Within PBEsol, the band of the bend of OH bonded to Si (mixed with the Si-O stretch of OH bonded to Si; the higher in wavenumber of 2 such; one mode per cell) at the reacting site before the step O-H* + O-HfBr3* → (O)2HfBr2* + HBr (earlier: HfBr4 binds at O-H and loses Br as HBr) on amorphous SiO2 slab bearing 4.1 OH per square nanometer of surface (1.5 nm² supercell) (remark: such values missed their lab check in r2SCAN+rVV10; one small patch, and a learned potential made the glass) is found to have a band position (harmonic approximation) of 930 cm^-1.